formula  space group  system  theory  remark  result
monoclinic InGaZnO4  P2/m  Li–N defect pair (Li_Zn–N_O), ordered cation arrangement, at the O site with 2 Ga and 2 Zn nearest neighbours, mean distance 2.03 Å, net magnetization 0 μB in charge state 0 and 1 μB in charge state -1, metastable structure in charge state 0  HISS  one charge is never the lowest (negative U); a lower electronic state was found  ΔQ (0/-1) 2.13 amu^½ Å; maximum ionic displacement between the 0 and -1 charge states 0.11 Å
the reaction Si2H6* → 2 SiH3* on Si-terminated tetragonal WSi2(112) precovered with 8.0 Cl per nm²  -  1.24 nm² cell  rev-vdW-DF2  this method missed its lab check on clean surfaces' barriers; the layer has a lower arrangement that the search missed; the surface itself rearranges; may include a further rebuilding of the surface; no saddle, and the path may rise further  apparent barrier along the proposed path, referenced to the gas-phase reactant 2.58 eV
antiparallel bilayer of MgBr2 on GaSe midway between AbbA BaC and AbbA CbA stacking  -  registry given bottom first, anions in caps, strained to a shared lattice constant a  r2SCAN+rVV10  not checked against measurements  E_rel (reference stacking: AbbA BaC) 11.57 meV per unit cell; vertical separation between the closest atomic planes of neighboring layers 3.438 Å; potential step (top vacuum minus bottom vacuum) 90.1 mV
otherwise adsorbate-free GaP(110) surface  -  reaction Cl* → Cl(g) (desorption of a radical) at a surface Ga atom, an adjacent P free of adsorbates, cell area 1.25 nm²  r2SCAN+rVV10  -  initial-state length of the breaking Ga–Cl bond 2.17 Å
the reaction Mo(PhMe)2(g) + 20/3 (CH3)2NNH2(g) → Mo(s) + 20/3 CH3NCH2(g) + 20/3 HCN(g) + 22/3 CH4(g)  -  -  ωB97M(2) with measured sublimation enthalpies  the same calculation in ωB97M-V missed its lab check  ΔH_r at 298 K 1.49 eV
dissociation step Ru(PF3)5(ad) → Ru(PF3)4(ad) + PF3(ad) on Ru(0001) precovered with 1.9 × 10¹⁴ PF3/cm²  -  in-plane cell area 1.59 nm²  rev-vdW-DF2  this method missed its lab check on clean surfaces' barriers; the saddle is mainly another motion than the bond's breaking; further bonds break past the saddle  E_a from the adsorbed reactant 0.37 eV
amorphous In-Ga oxide (In:Ga = 1:5)  -  O atom (bonded to 2 Ga at 1.79 to 1.82 Å), defect-free, quenched sample 5  HSE06 on r2SCAN geometries  such values missed their lab check; a learned potential made the glass; the sign means little, as η is near 1  C_Q(¹⁷O) 4.97 MHz
rutile GeO2  P4_2/mnm  Ir substitutional on Ge (Ir_Ge)  DD-RSH-CAM  -  lower limit of the stable charge states -1 e
Si–Si bond rupture in aqueous medium with F⁻ as the etching species (silicon represented by the cluster Si(SiH3)F2–SiH3)  -  2 added explicit waters, c(etchant) = 1 mol/L, along the associative path  ωB97M-V/C-PCM//B3LYP-D4  this method missed its lab check  activation free energy at 25 °C (largest rise from the reactants or any earlier minimum) 53.2 kJ mol⁻¹; log10 of the per-bond transition state theory rate in s⁻¹ at 25 °C in 1 M etchant 3.5
amorphous-phase In2O3  -  O atom (bonded to 4 In; 2.58 Å from the defect) at interstitial H (charge -1; as H on metal; nearest metals In at 1.8 Å, In at 2.0 Å, In at 2.9 Å, In at 3.1 Å and In at 3.1 Å)  LAK on r2SCAN geometries  such values missed their lab check; a learned potential made the glass; usually not the lowest form at this charge; includes a lasting rearrangement of the glass  C_Q(¹⁷O) 1.71 MHz
bare SrO-terminated tetragonal SrTiO3(001) after adsorption of 5.0 HBr per nm²  -  removal of one surface atom as H2O(g), surface area of 1.21 nm² per cell  RPBE//r2SCAN+rVV10  not checked against measurements; a rebuilt layer, which a real surface needn't reach; an upper bound  E_removal (easiest site found, any ligands from the surface) 1.12 eV
hydroxylated monoclinic HfO2(001), with 7.6 bridging OH per nm²  -  surface Hf atom (bonded to 6 O, and to F of the adsorbate; 1.0 Å below the adsorbate-free surface's top heavy atom) beside reacted HF (split into F (on Hf) and H (on O)), coverage 0.95 per nm²  r2SCAN+rVV10  other products may be lower  minimum Hf–O bond length 2.06 Å; longest Hf-O bond distance 2.27 Å; hafnium–fluorine bond distance to the adsorbate 1.99 Å
Si42C10O64 model of amorphous silicon oxycarbide containing 9 at.% carbon and no hydrogen  -  reaction Si-O + H2S → Si-SH + H-O of one molecule with one Si-O bond, at one 1.67 Å bond selected for low transition-state and product energies, attacked Si coordinated by 4 O, leaving O by 2 Si, Si–O–Si angle 133°  transition-state theory on r2SCAN+rVV10  not checked against measurements; the glass is a bond-switching model; no tunnelling or back reaction  log10(A/s⁻¹) at 25 °C (ZPE term included in A) 12.1; log10(k/s⁻¹) at 400 °C, with the molecule already next to the bond 3.9; log10 of the reaction rate per bond in s⁻¹ at 400 °C, in equilibrium with the gas at 1 bar 0.9; log10(A/s⁻¹) at 400 °C (ZPE term included in A) 11.5; log10(k/s⁻¹) at 900 °C, with the molecule already next to the bond 7.0; log10 of the reaction rate per bond in s⁻¹ at 900 °C, in equilibrium with the gas at 1 bar 3.0
gaseous AsH2(NEt2)  -  name: (diethylamino)arsine  binary-encounter-Bethe (BEB) theory on G0W0 levels//ωB97X-D3(BJ)  not checked against measurements  total electron-impact ionization cross section at 10 eV 0.282 Å²; total electron-impact ionization cross section at 12 eV 1.00 Å²; total electron-impact ionization cross section at 15 eV 3.11 Å²; total electron-impact ionization cross section at 20 eV 7.50 Å²; total electron-impact ionization cross section at 30 eV 13.7 Å²; total electron-impact ionization cross section at 50 eV 18.5 Å²
a shorted capacitor of polar (Pca21) Hf0.5Zr0.5O2 (001) between W(110) electrodes  -  8 cation planes thick, ordered alloy, bcc W strained to fit the film, abrupt single-domain model, polarization counted from cubic fluorite, with Nb in place of all the outermost cations and 1/2 O added for each outermost cation at its top interface, polarized away from the top interface  PBEsol on r2SCAN+rVV10 geometries  not checked against measurements  E_z in the film (+z along the out-of-plane polarization) 1.5 MV/cm
an O vacancy near the interface of amorphous La2O3 on amorphous HfO2  -  4.9 Å into the amorphous La2O3 from interface 1, at a site bonded to 4 La  HSE06 hybrid DFT  one site in one model  net spin polarization N↑ − N↓ in charge state -2 0.00 Bohr magnetons; smallest La-La interatomic distance across the vacant site (charge state -2) 3.79 Å; largest Hirshfeld-projected spin on any one atom, an La atom, charge state -2 -0.18 Bohr magnetons